First-principles data

Within rev-vdW-DF2, N2H4 adsorbed on Ru(10-15) precovered with 5.9 C2H5 per nm² (1.35 nm² cell) (remark: the layer has a lower arrangement that the search missed; the search may have missed a lower arrangement of the layer) is found to have a shortest adsorbate-to-substrate N–Ru bond distance of 2.23 Å, a maximum N-H bond length within the adsorbate of 1.04 Å and an intra-adsorbate N–N bond length of 1.45 Å.